Q: What does MACE-MPA-0 (machine-learned potential) give for a neutral Ga-on-Pt antisite in SrPt3Ga2 in P6/mmm (36-atom cell, from the pure elements)?
A: The formation energy is 1.21 eV.

Task: estimate the HSE06 result for a neutral W-on-Ru antisite in NbWRuCo5 in Pmm2 (32-atom cell, from the pure elements) (remark: doubtful: it includes the strain energy of another functional's geometry).
Answer: formation energy 1.22 eV